DFT results

According to DFT (r2SCAN), a (110)-oriented surface of O6 Th1 Ti2 [C2/c, no. 15] (outermost layer O, subsurface O and Ti, from the bulk band edges) has an ionization energy of 7.87 eV.
According to r2SCAN+rVV10, the (010) surface of CsSmZnTe3 [Cmcm] (ending in Cs over 2 Te, from the bulk band edges) (remark: 4f levels left out) has an ionization energy of 3.11 eV.
According to DFT (r2SCAN), a (101̄0)-oriented surface of Ba3 Nb2 O9 Sr1 [P6₃/m, no. 176] (outermost layer 2 Ba (out of Ba₂Nb₂), subsurface 2 O, O, O, 2 Nb (out of Ba₂Nb₂) and 2 O, from the bulk band edges) has an ionization energy of 4.09 eV.
According to hybrid DFT (HSE06), a (100)-oriented surface of KZn(HPO₄)(H₂PO₄)·H₂O [P1̄, no. 2] (outermost layer H, subsurface O (out of HO₂), HO (out of HO₂) and HO, from the bulk band edges) has an ionization energy of 8.89 eV.
According to hybrid DFT (HSE06), the (011) surface of KP [P212121] (ending in K over K and K, from the bulk band edges) has an ionization energy of 2.04 eV.
At the hybrid DFT (HSE06) level, a (110)-oriented surface of Cu1 In1 S1 Te1 [Cc, no. 9] (outermost layer Cu, subsurface S, from the bulk band edges) shows an ionization energy of 5.75 eV.
At the hybrid DFT (HSE06) level, the (310) surface of CaPd3Ti4O12 [Im-3] (ending in 2 Pd (out of Pd2Ti2) over 3 O, from the bulk band edges) shows an ionization energy of 6.25 eV.
According to r2SCAN+rVV10, a (001)-oriented surface of Bi1 Cu1 O2 [P2₁/m, no. 11] (outermost layer O, subsurface Bi, from the bulk band edges) has an ionization energy of 4.46 eV.
At the hybrid DFT (HSE06) level, a (211)-oriented surface of zinc blende BeSe (outermost layer a half layer of BeSe, subsurface BeSe, from the bulk band edges) shows an ionization energy of 6.17 eV.
At the hybrid DFT (HSE06) level, a (101̄0)-oriented surface of 2H-YCuO₂ (outermost layer CuO₂, subsurface 2 Y, from the bulk band edges) shows an ionization energy of 5.76 eV.
According to hybrid DFT (HSE06), a (100)-oriented surface of As1 Mg1 Na1 [P4/nmm, no. 129] (outermost layer As1 Mg1 Na1, subsurface As1 Mg1 Na1, from the bulk band edges) has an ionization energy of 4.65 eV.
At the r2SCAN+U level, a (111̄)-oriented surface of F1 O4 P1 W1 [C2/c, no. 15] (outermost layer O, subsurface P, from the bulk band edges) shows an ionization energy of 9.47 eV.
At the hybrid DFT (HSE06) level, a (101̄)-oriented surface of Hf1 S1 Se2 [P2₁/m, no. 11] (outermost layer S, subsurface 2 Se, from the bulk band edges) shows an ionization energy of 5.70 eV.
According to hybrid DFT (HSE06), a (110)-oriented surface of Al2 Ge1 Se1 [I4̄2d, no. 122] (outermost layer Al2 Ge1 Se1, subsurface Al2 Ge1 Se1, from the bulk band edges) has an ionization energy of 5.46 eV.
At the hybrid DFT (HSE06) level, a (103)-oriented surface of Ba1 Fe2 O5 Y1 [P4/mmm, no. 123] (outermost layer O, subsurface Fe, O, YO₀.₅ (out of YO) and O, from the bulk band edges) shows an ionization energy of 4.56 eV.
According to DFT (r2SCAN), a (101)-oriented surface of Hf1 Pd4 Sb4 Ti2 [I4̄2m, no. 121] (outermost layer a half layer of Sb, subsurface Pd, from the bulk band edges) has an ionization energy of 4.68 eV.
According to DFT (r2SCAN), a (001)-oriented surface of P2 S8 Zn3 [P4̄n2, no. 118] (outermost layer a half layer of Zn, subsurface Zn and 2 S, from the bulk band edges) has an ionization energy of 6.88 eV.
According to DFT (r2SCAN), a (001)-oriented surface of Mo1 O7 Te1 Zn2 [P2₁, no. 4] (outermost layer ZnO, subsurface O, from the bulk band edges) has an ionization energy of 7.50 eV.
According to hybrid DFT (HSE06), a (112)-oriented surface of Bi1 O1 Se1 [I4/mmm, no. 139] (outermost layer Bi, subsurface Se, from the bulk band edges) has an ionization energy of 4.90 eV.
At the DFT (r2SCAN) level, a (0001)-oriented surface of Al2 Ba5 Er2 O13 Zr1 [P6₃/mmc, no. 194] (outermost layer Al, subsurface 3 O, from the bulk band edges) (remark: 4f levels left out) shows an ionization energy of 4.86 eV.
At the r2SCAN+rVV10 level, the (01-15) surface of Sb2TeSe2 [R-3m] (ending in Se over Sb2Te, from the bulk band edges) shows an ionization energy of 4.70 eV.
At the DFT (r2SCAN) level, the (100) surface of Ca2B2O5 [P212121] (ending in CaO2 (out of Ca2BO4) over B, half a plane of O, BO (out of Ca2BO4), Ca2O3 (out of Ca2BO4), B, half a plane of O, CaBO2 (out of Ca2BO4) and Ca2BO4, from the bulk band edges) shows an ionization energy of 5.81 eV.
According to hybrid DFT (HSE06), the (001) surface of Pd2P2O7 [C2/c] (ending in half a plane of Pd over 2 O, from the bulk band edges) has an ionization energy of 8.24 eV.
At the hybrid DFT (HSE06) level, a (010)-oriented surface of Co3 Mg2 O8 [P1̄, no. 2] (outermost layer O, subsurface O and Mg, from the bulk band edges) shows an ionization energy of 7.61 eV.
According to hybrid DFT (HSE06), a (011̄20)-oriented surface of ordered Cd₀.₈Zn₀.₂Se [R3m, no. 160] (outermost layer Cd₄ZnSe₅, subsurface Cd₄ZnSe₅, from the bulk band edges) has an ionization energy of 6.25 eV.
At the hybrid DFT (HSE06) level, a (011)-oriented surface of Cd1 H1 K2 S4 Sb1 [P1̄, no. 2] (outermost layer SH, subsurface K, from the bulk band edges) shows an ionization energy of 5.46 eV.
At the hybrid DFT (HSE06) level, a (001)-oriented surface of S4 Sb1 Tl3 [P1̄, no. 2] (outermost layer Tl, subsurface S, from the bulk band edges) shows an ionization energy of 5.16 eV.
According to hybrid DFT (HSE06), a (101)-oriented surface of As4 Cd1 Ge2 Mg1 [I4̄, no. 82] (outermost layer a half layer of As, subsurface Cd, from the bulk band edges) has an ionization energy of 4.88 eV.
According to hybrid DFT (HSE06), a (101)-oriented surface of Ba1 Cr1 F4 [I4/mcm, no. 140] (outermost layer F, subsurface Ba, from the bulk band edges) has an ionization energy of 4.35 eV.
According to r2SCAN+U, a (201)-oriented surface of Co1 Nb2 O9 Sr3 [C2/m, no. 12] (outermost layer CoNb₂O₆, subsurface Sr₃O₃, from the bulk band edges) has an ionization energy of 5.35 eV.
At the DFT (r2SCAN) level, the (110) surface of GdVO4 [I41/a] (ending in half a plane of O over half a plane of O and GdV, from the bulk band edges) shows an ionization energy of 7.63 eV.
At the DFT (r2SCAN) level, a (101̄1)-oriented surface of 51R-SiC [R3m, no. 160] (outermost layer SiC, subsurface SiC, SiC, SiC and Si₉C₉, from the bulk band edges) shows an ionization energy of 5.98 eV. As measured, SiC (cubic, F-43m) has an ionisation energy of 7 eV (photoemission threshold).